Computed values

[PBEsol ΔSCF on r2SCAN geometries] HZO (Pc, monoclinic), (Ta_{Hf} + F_{O}) complex, polar orthorhombic phase, Hf and Zr in alternate (001) planes, charge -2, on the O site with 2 Hf at 2.13 to 2.25 Å and 2 Zr at 2.13 to 2.26 Å, atom: Ta with 6 O at 2.02 to 2.60 Å and 1 Zr at 2.93 Å, part of the defect (remark: such values missed their lab check, which had only other elements; the frozen core may make Ta's shifts 10 to 20% too large): Ta 4f XPS chemical shift vs. Ta on the Hf site (q = +1) = -3.12 eV
[transition-state theory on HSE06//r2SCAN+rVV10] isolated Mg adatom on monolayer-H-covered diamond(111), one H bonded to each top C atom (remark: the same calculation in r2SCAN+rVV10 missed its lab check on barriers; a barrier under about 0.01 eV isn't resolved; the prefactor is assumed, and may be tenfold off; only a scale, as the barrier is under 3 kT): site-to-site jump frequency per path along the easiest direction at 25 °C = 5.5e+12 s⁻¹, site-to-site jump frequency per path along the easiest direction at 100 °C = 7.1e+12 s⁻¹, site-to-site jump frequency per path along the easiest direction at 250 °C = 1e+13 s⁻¹, site-to-site jump frequency per path along the easiest direction at 400 °C = 1.3e+13 s⁻¹
[LAK on r2SCAN geometries] amorphous indium zinc oxide with an atomic In:Zn ratio of 1:1, Zn atom (bonded to 4 O; 3.83 Å from the defect) at interstitial H (charge -1; as H on metal; nearest metals In at 1.8 Å, In at 1.9 Å, Zn at 2.9 Å, Zn at 3.0 Å and Zn at 3.2 Å) (remark: such values missed their lab check; a learned potential made the glass; usually not the lowest form at this charge): ⁶⁷Zn C_Q = 27.4 MHz
[optB88-vdW//rev-vdW-DF2] ring cleavage of surface-bound cyclo[C(CH2C)CHCHCHCH] to give the open-chain species CHCHCHCHCCH2C* on Ir(100) (remark: not checked against measurements): reaction energy at infinite separation of the adsorbed species = 0.49 eV